[LAK with a full core hole on r2SCAN geometries] amorphous In2O3, O atom (neighbours In at 2.06 Å (which has 5 O), In at 2.26 Å (6 O), In at 2.33 Å (6 O), In at 2.37 Å (6 O)), defect-free, quenched sample 3, 1 eV broadening, energy scale calibrated to ZnO's measured peak (remark: such values missed their lab check; a learned potential made the glass): O K-edge absorption threshold (taken at a cross-section of 0.25 Mb) = 531.34 eV, normalized first moment of the O K-edge XAS spectrum over 528–548 eV = 538.03 eV, 1st peak energy in O K-XANES (of 3 peaks) = 533.3 eV, O K-edge absorption peak energy (2nd of 3 peaks) = 537.6 eV, energy of the 3rd of 3 absorption maxima at the oxygen K edge = 545.1 eV
[LAK with a full core hole on r2SCAN geometries] a-InGaZnO4 cooled at a rate of 3 × 10¹² K/s, O atom (neighbours Ga at 1.84 Å (which has 4 O), Ga at 1.85 Å (5 O), Zn at 2.04 Å (4 O)), defect-free, quenched sample 4, 1 eV broadening, energy scale calibrated to ZnO's measured peak (remark: such values missed their lab check; a learned potential made the glass): O K-edge absorption threshold (taken at a cross-section of 0.25 Mb) = 532.98 eV, normalized first moment of the O K-edge XAS spectrum over 528–548 eV = 538.32 eV, 1st peak energy in O K-XANES (of 2 peaks) = 535.2 eV, O K-edge absorption peak energy (2nd of 2 peaks) = 537.1 eV
[LAK with a full core hole on r2SCAN geometries] amorphous Ga2O3, mean spectrum of 8 random O atoms, defect-free, quenched sample 1, 1 eV broadening, energy scale calibrated to ZnO's measured peak (remark: such values missed their lab check; a learned potential made the glass): O K-edge absorption threshold (taken at a cross-section of 0.25 Mb) = 532.95 eV, normalized first moment of the O K-edge XAS spectrum over 528–548 eV = 539.00 eV, energy of the sole O K-edge XANES peak = 534.8 eV
[LAK with a full core hole on r2SCAN geometries] amorphous indium zinc oxide with an atomic In:Zn ratio of 1:1, O atom (neighbours Zn at 1.97 Å (which has 3 O), In at 2.12 Å (5 O), In at 2.23 Å (5 O), In at 2.27 Å (6 O); 2.7 Å from the defect) at an O vacancy (charge +2; the missing O was bonded to 2 In and 2 Zn; nearest metals Zn at 2.3 Å, In at 2.5 Å, In at 2.7 Å, Zn at 3.1 Å and Zn at 3.2 Å), 1 eV broadening, energy scale calibrated to ZnO's measured peak (remark: such values missed their lab check; a learned potential made the glass): O K-edge absorption threshold (taken at a cross-section of 0.25 Mb) = 531.40 eV, normalized first moment of the O K-edge XAS spectrum over 528–548 eV = 538.19 eV, 1st peak energy in O K-XANES (of 2 peaks) = 533.3 eV, O K-edge absorption peak energy (2nd of 2 peaks) = 538.4 eV
[r2SCAN with a full core hole] amorphous indium zinc oxide with an atomic In:Zn ratio of 1:3, O atom (neighbours Zn at 1.95 Å (which has 4 O), Zn at 2.12 Å (4 O), In at 2.13 Å (5 O), In at 2.15 Å (5 O)), defect-free, quenched sample 3, 1 eV broadening, energy scale calibrated to ZnO's measured peak (remark: such values missed their lab check; a learned potential made the glass): O K-edge absorption threshold (taken at a cross-section of 0.25 Mb) = 531.68 eV, normalized first moment of the O K-edge XAS spectrum over 528–548 eV = 538.54 eV, 1st peak energy in O K-XANES (of 3 peaks) = 533.3 eV, O K-edge absorption peak energy (2nd of 3 peaks) = 535.0 eV, energy of the 3rd of 3 absorption maxima at the oxygen K edge = 537.3 eV
[r2SCAN with half a core hole] amorphous InGaZnO_x (In/Ga/Zn molar ratio 5/1/6), O atom (neighbours Zn at 2.02 Å (which has 4 O), In at 2.14 Å (5 O), Zn at 2.24 Å (5 O), In at 2.36 Å (6 O)), defect-free, quenched sample 4, 1 eV broadening, energy scale calibrated to ZnO's measured peak (remark: such values missed their lab check; a learned potential made the glass): O K-edge absorption threshold (taken at a cross-section of 0.25 Mb) = 531.01 eV, normalized first moment of the O K-edge XAS spectrum over 528–548 eV = 537.92 eV, 1st peak energy in O K-XANES (of 2 peaks) = 535.9 eV, O K-edge absorption peak energy (2nd of 2 peaks) = 537.9 eV
[LAK with a full core hole on r2SCAN geometries] amorphous InGaZnO_x (In/Ga/Zn molar ratio 2/2/1), O atom (neighbours Ga at 1.87 Å (which has 4 O), In at 2.12 Å (5 O), In at 2.15 Å (5 O)), defect-free, quenched sample 2, 1 eV broadening, energy scale calibrated to ZnO's measured peak (remark: such values missed their lab check; a learned potential made the glass): O K-edge absorption threshold (taken at a cross-section of 0.25 Mb) = 531.59 eV, normalized first moment of the O K-edge XAS spectrum over 528–548 eV = 538.51 eV, 1st peak energy in O K-XANES (of 4 peaks) = 533.2 eV, O K-edge absorption peak energy (2nd of 4 peaks) = 536.6 eV, energy of the 3rd of 4 absorption maxima at the oxygen K edge = 538.9 eV, O K-edge XANES peak energy (peak 4 of 4) = 545.0 eV
[r2SCAN with half a core hole] amorphous In-Ga-Zn oxide (In:Ga:Zn = 3:1:2), O atom (neighbours Ga at 1.87 Å (which has 4 O), In at 2.17 Å (5 O), In at 2.21 Å (6 O); 2.96 Å from the defect) at an O vacancy (charge 0; the missing O was bonded to 1 In, 1 Ga and 2 Zn; nearest metals Ga at 1.7 Å, Zn at 1.8 Å, Zn at 1.9 Å, In at 2.6 Å and Ga at 3.3 Å), 1 eV broadening, energy scale calibrated to ZnO's measured peak (remark: such values missed their lab check; a learned potential made the glass): O K-edge absorption threshold (taken at a cross-section of 0.25 Mb) = 531.31 eV, normalized first moment of the O K-edge XAS spectrum over 528–548 eV = 538.45 eV, 1st peak energy in O K-XANES (of 3 peaks) = 534.4 eV, O K-edge absorption peak energy (2nd of 3 peaks) = 537.8 eV, energy of the 3rd of 3 absorption maxima at the oxygen K edge = 547.1 eV
[LAK with a full core hole on r2SCAN geometries] amorphous InGaZnO_x (In/Ga/Zn molar ratio 1/1/2), O atom (neighbours Ga at 1.83 Å (which has 4 O), Ga at 1.96 Å (5 O), Zn at 2.00 Å (4 O)), defect-free, quenched sample 1, 1 eV broadening, energy scale calibrated to ZnO's measured peak (remark: such values missed their lab check; a learned potential made the glass): O K-edge absorption threshold (taken at a cross-section of 0.25 Mb) = 532.07 eV, normalized first moment of the O K-edge XAS spectrum over 528–548 eV = 538.92 eV, 1st peak energy in O K-XANES (of 3 peaks) = 533.7 eV, O K-edge absorption peak energy (2nd of 3 peaks) = 541.5 eV, energy of the 3rd of 3 absorption maxima at the oxygen K edge = 547.2 eV
[r2SCAN with a full core hole] amorphous indium gallium oxide with an atomic In:Ga ratio of 1:1, O atom (neighbours Ga at 1.82 Å (which has 4 O), Ga at 1.93 Å (5 O), In at 2.20 Å (5 O)), defect-free, quenched sample 2, 1 eV broadening, energy scale calibrated to ZnO's measured peak (remark: such values missed their lab check; a learned potential made the glass): O K-edge absorption threshold (taken at a cross-section of 0.25 Mb) = 532.35 eV, normalized first moment of the O K-edge XAS spectrum over 528–548 eV = 538.85 eV, 1st peak energy in O K-XANES (of 4 peaks) = 533.9 eV, O K-edge absorption peak energy (2nd of 4 peaks) = 535.0 eV, energy of the 3rd of 4 absorption maxima at the oxygen K edge = 540.2 eV, O K-edge XANES peak energy (peak 4 of 4) = 545.5 eV
[r2SCAN with half a core hole] amorphous InGaZnO_x (In/Ga/Zn molar ratio 4/1/1), O atom (of a hydroxyl; neighbours In at 2.22 Å (which has 6 O), In at 2.28 Å (5 O), In at 2.30 Å (5 O); H at 1.007 Å; 1.01 Å from the defect) at interstitial H (charge +1; as a hydroxyl; nearest metals In at 2.7 Å, Ga at 2.7 Å, In at 2.7 Å, In at 2.8 Å and In at 2.9 Å), 1 eV broadening, energy scale calibrated to ZnO's measured peak (remark: such values missed their lab check; a learned potential made the glass): O K-edge absorption threshold (taken at a cross-section of 0.25 Mb) = 533.06 eV, normalized first moment of the O K-edge XAS spectrum over 528–548 eV = 539.93 eV, 1st peak energy in O K-XANES (of 2 peaks) = 534.5 eV, O K-edge absorption peak energy (2nd of 2 peaks) = 541.2 eV
[LAK with a full core hole on r2SCAN geometries] amorphous InGaZnO_x (In/Ga/Zn molar ratio 1/3/2), O atom (neighbours Zn at 1.89 Å (which has 4 O), In at 2.03 Å (6 O), In at 2.18 Å (5 O)), defect-free, quenched sample 1, 1 eV broadening, energy scale calibrated to ZnO's measured peak (remark: such values missed their lab check; a learned potential made the glass): O K-edge absorption threshold (taken at a cross-section of 0.25 Mb) = 531.27 eV, normalized first moment of the O K-edge XAS spectrum over 528–548 eV = 538.25 eV, 1st peak energy in O K-XANES (of 3 peaks) = 532.7 eV, O K-edge absorption peak energy (2nd of 3 peaks) = 535.1 eV, energy of the 3rd of 3 absorption maxima at the oxygen K edge = 539.3 eV